{"formula": "theta-Al₂O₃", "sg": "No. 12", "case": "substitutional nitrogen impurity at the oxygen site (N(O)), 3-fold Al-coordinated O site, mean distance 1.83 Å, total magnetic moment 1 μB for q = +2 and 0 μB for q = +1, metastable configuration for q = +1", "xc": "hybrid DFT (HSE06)", "remark": "such values missed their lab check", "reorganization energy in charge state +2, from the optimized geometry of charge state +1 [eV]": 2.04, "mean number of phonons emitted (Huang–Rhys factor) on relaxing in charge state +2 from the charge +1 geometry": 40, "energy of the effective phonon mode at charge +2, 1D configuration coordinate for the +2/+1 transition [meV]": 46, "reorganization energy in charge state +1, from the optimized geometry of charge state +2 [eV]": 1.79, "mean number of phonons emitted (Huang–Rhys factor) on relaxing in charge state +1 from the charge +2 geometry": 37, "energy of the effective phonon mode at charge +1, 1D configuration coordinate for the +2/+1 transition [meV]": 42}
{"formula": "GaP", "case": "substitutional iridium impurity at the gallium site (Ir(Ga)), total magnetic moment 3 μB for q = -1 and 2 μB for q = -2", "xc": "DD-r2SCAN", "remark": "the spin is unsure; such values missed their lab check", "reorganization energy in charge state -1, from the optimized geometry of charge state -2 [eV]": 0.21, "mean number of phonons emitted (Huang–Rhys factor) on relaxing in charge state -1 from the charge -2 geometry": 13, "energy of the effective phonon mode at charge -1, 1D configuration coordinate for the -1/-2 transition [meV]": 15, "reorganization energy in charge state -2, from the optimized geometry of charge state -1 [eV]": 0.20, "mean number of phonons emitted (Huang–Rhys factor) on relaxing in charge state -2 from the charge -1 geometry": 12, "energy of the effective phonon mode at charge -2, 1D configuration coordinate for the -1/-2 transition [meV]": 15}